Computed values

When Ti4VCN4 in Immm (-0.5% biaxial strain in the (001) plane) is calculated with LAK, the electronic density of states near the Fermi level (within about 0.2 eV) is 0.446 states/eV per atom.